Computed values

S substituting for N (site 4 of 4) in Ga3AlN4 (R3m) (1 in 16) was studied in SevenNet-0 (machine-learned potential), where its substitution energy equals 1.96 eV. Cd substituting for Al in GaAl2C (P63/mmc) (1 in 36) was studied in r²SCAN+D3(BJ), where its substitution energy equals 2.56 eV.